At the PBE level, tetragonal Ni9Al3C (P4/mmm) (under biaxial strain of +1.2% in the (001) plane) shows an a-axis lattice constant of 3.753 angstrom, a length of lattice vector c of 10.38 angstrom, a mass density of 7.058 g/cm³, an average distance from each atom to its closest neighbor of 2.241 angstrom, a shortest center-to-vertex distance in the Ni coordination polyhedron of 1.844 angstrom and a d_max from Ni to its first coordination shell of 2.653 angstrom.

At the PBE+U level, tetragonal Gd2Os3Ga8Al2 (P4/mbm) shows an a-axis lattice constant of 8.915 angstrom and a length of lattice vector c of 6.536 angstrom.